| crystal | space group | case | theory | remark | substitution energy [eV] |
|---|---|---|---|---|---|
| stannite Cu2HgGeS4 | I-42m | P substituting for Hg, 1 in 4 | DFT-PBEsol | doubtful | 1.86 |
| 3R-AgAlO$_{2}$ | - | Hg$_{\mathrm{Ag}}$, 1/7 substitution | r2SCAN+SOC | doubtful: it includes the strain energy of another functional's geometry | 1.08 |
| TaMo2 | P-3m1 | W substituting for Mo (next to 2 Mo and 6 Ta), 1 in 24 | MACE-MPA-0 (machine-learned potential) | - | 0.14 |
| Na2H4BO4Cl | P4/nmm | Te substituting for Cl, 1 in 4 | DFT-PBEsol | - | 4.26 |
| tetragonal ordered Sc$_{3}$In$_{0.5}$Ga$_{0.5}$ | P4/mmm | Nb$_{\mathrm{Sc}}$ (next to 4 In and 8 Sc), 1/24 substitution | DFT-r2SCAN | - | 0.59 |
| Sn3Ge2 | Cm | In substituting for Ge (next to 3 Ge and 1 Sn), 1 in 12 | DFT-HSE06 | - | 0.05 |
| In5Ga2P2As5 | Cm | Ge substituting for P (next to 1 Ga and 3 In), 1 in 6 | DFT-PBEsol | - | 1.37 |
| monoclinic Co-Pt compound Co$_{5}$Pt$_{7}$ | Cm | Fe$_{\mathrm{Co}}$ (site 4 of 5), 1/15 substitution | PET-OMat-S (machine-learned potential) | - | -0.26 |
| orthorhombic Nb-Pt compound NbPt$_{2}$ | Immm | Ag$_{\mathrm{Nb}}$, 1/9 substitution | PET-MAD-S 1.6 (machine-learned potential) | - | 2.43 |
| tetragonal Ti-Ag compound Ti$_{2}$Ag | I4/mmm | Si$_{\mathrm{Ag}}$, 1/9 substitution | DFT-HSE06 | - | -0.62 |
| trigonal HfZr$_{3}$S$_{7}$Se | P3m1 | La$_{\mathrm{Zr}}$ (site 1 of 3), 1/9 substitution | rev-vdW-DF2 | - | 0.74 |
| rhombohedral magnesium aluminum titanium oxide (MgAl$_{2}$TiO$_{6}$) | R3 | H$_{\mathrm{O}}$ (site 1 of 2), 1/24 substitution | r2SCAN+D3(BJ) | - | 5.68 |
| tetragonal Cs$_{2}$Cd$_{2}$AsBi | P4mm | Ga$_{\mathrm{Cd}}$, 1/8 substitution | vdW-DF-cx | doubtful: it includes the strain energy of another functional's geometry | 0.20 |
| cubic Ta | Im$\bar{3}$m | Mg$_{\mathrm{Ta}}$, 1/32 substitution | DFT-r2SCAN | - | 1.19 |
| monoclinic LaNbO$_{4}$ | - | Se$_{\mathrm{O}}$ (site 2 of 2), 1/16 substitution | MACE-MPA-0 (machine-learned potential) | - | 4.41 |
| cubic RaSrHfSnO$_{6}$ | F$\bar{4}$3m | Ba$_{\mathrm{Ra}}$, 1/4 substitution | DFT-PBEsol | - | -0.51 |
| tetragonal ordered AlAs$_{0.75}$Sb$_{0.25}$ | I$\bar{4}$2m | Se$_{\mathrm{Sb}}$, 1/4 substitution | r2SCAN+D3(BJ) | doubtful: it includes the strain energy of another functional's geometry | -0.21 |
| tetragonal cobalt platinum nickel silicide (CoPt$_{3}$Ni$_{2}$Si$_{6}$) | P4mm | Li$_{\mathrm{Ni}}$ (site 1 of 2), 1/8 substitution | DFT-PBEsol | - | 1.57 |
| cubic vanadium gallium nitride (V$_{3}$Ga$_{2}$N) | P4$_{1}$32 | Cl$_{\mathrm{N}}$, 1/4 substitution | r2SCAN+SOC | - | 3.24 |
| monoclinic Ba-Ca-La-Rh compound BaCaLa$_{2}$Rh | P2/m | Cd$_{\mathrm{Ca}}$, 1/6 substitution | PET-OMAD-S (machine-learned potential) | - | -0.44 |
| monoclinic ordered GeS$_{1.5}$Se$_{0.5}$ | Cm | Te$_{\mathrm{Se}}$, 1/6 substitution | r2SCAN+D3(BJ) | - | 0.53 |
| monoclinic yttrium scandium indium nitride (Y$_{3}$Sc$_{3}$In$_{2}$N$_{8}$) | P2/m | P$_{\mathrm{N}}$ (next to 1 In, 2 Sc and 3 Y), 1/16 substitution | PET-OMat-S (machine-learned potential) | - | 2.20 |
| Cu2HgSiSe4 | Pmn21 | Ga substituting for Si, 1 in 4 | GAM | - | -0.20 |
| tetragonal La-Au-Zn compound LaAu$_{2}$Zn$_{2}$ | I4/mmm | In$_{\mathrm{Zn}}$, 1/10 substitution | r2SCAN+SOC | - | -0.09 |
| hexagonal Zr-Co-Pt-Al compound Zr$_{3}$Co$_{2}$PtAl$_{3}$ | P$\bar{6}$2m | Rh$_{\mathrm{Co}}$, 1/6 substitution | OFR2 | doubtful: it includes the strain energy of another functional's geometry | -0.92 |
| tetragonal MgIn$_{2}$GeN$_{4}$ | I$\bar{4}$2m | Al$_{\mathrm{Mg}}$, 1/5 substitution | r2SCAN+rVV10 | doubtful | 0.07 |
| tetragonal iridium aluminum oxide (IrAl$_{2}$O$_{6}$) | P4$_{2}$/mnm | Zn$_{\mathrm{Al}}$, 1/8 substitution | PET-OMat-S (machine-learned potential) | - | 5.29 |
| cubic U-Ni-Zn compound UNi$_{4}$Zn | F$\bar{4}$3m | Hf$_{\mathrm{U}}$, 1/4 substitution | DFT-PBEsol | - | -1.23 |
| B2 RuSi | - | Fe$_{\mathrm{Si}}$, 1/16 substitution | PET-OMat-S (machine-learned potential) | - | 1.11 |
| SrMnF6 | R-3m | Cl substituting for F, 1 in 24 | DFT-r2SCAN | - | 2.85 |
| rhombohedral magnesium iron bismuth oxide (MgFeBi$_{2}$O$_{6}$) | R3 | As$_{\mathrm{Bi}}$ (site 2 of 2), 1/8 substitution | DFT-r2SCAN | doubtful: the cells may differ in a second way, such as a distortion that only some of them made, so their differences needn't come from the stated change | 0.27 |
| enargite-type Cu$_{3}$SbS$_{4}$ | - | Ge$_{\mathrm{S}}$ (site 3 of 3), 1/16 substitution | DFT (LDA) | doubtful: it includes the strain energy of another functional's geometry | 1.34 |